Calculated properties

At the optB88-vdW//rev-vdW-DF2 level, the elementary step Hf(NH)Cl₂* → HfNCl₂* + H* at the Hf/N-terminated (100) surface of HfN (remark: this method puts whole depositions too far uphill) shows a reaction energy for separately adsorbed reactants and products of -0.11 eV.
At the RPBE + transition-state theory with a kT/h prefactor level, a Si dangling bond (backed by two Si and one Ge, a centre of the Pb family) near the interface of SiO2 on Si0.5Ge0.5(001) strained to Si (0.9 Å into the Si0.5Ge0.5 from interface 1, total charge 0, reaction: Si-H + H2O → Si-OH + H2) (remark: one path at one site in one model; the reactants have a lower arrangement; not checked against measurements) shows a log10 of the ZPE-corrected forward rate constant in s⁻¹ at 125 °C of -0.7 and a log10 of the ZPE-corrected forward rate constant in s⁻¹ at 400 °C of 5.1.
According to rev-vdW-DF2, the band of the O-H stretch of OH bonded to Hf (the 3rd highest in wavenumber of 3 such; one mode per cell) at the reacting site before the step Hf-O-H* + SiH(NMe2)3 → Hf-O-SiH(NMe2)2* + HNMe2 (earlier: HfCl4 binds at O-H and loses Cl as HCl, then H2O replaces the grafted group's Cl with OH, releasing HCl (three times)) on (101) surface of α-cristobalite SiO₂ with 4.9 Q³ silanols/nm² (computational cell 1.6 nm² in area) (remark: not checked against measurements) has an IIR per cell (E ⊥ surface) of 18 km/mol.
At the RPBE//rev-vdW-DF2 level, TiCl adsorbed on the Al-terminated Al₃Ti(110) surface pre-covered by 10.7 C nm⁻² (slab area 1.4 × 10⁻¹⁴ cm² per cell) (remark: the same calculation in rev-vdW-DF2 missed its lab check on clean surfaces; the surface itself rearranges; an adsorbed state may be short-lived; the layer has a lower arrangement that the search missed; may include a further rebuilding of the surface) shows an E_form (ref. Ti(s), HCl(g), H₂(g)) of -3.50 eV.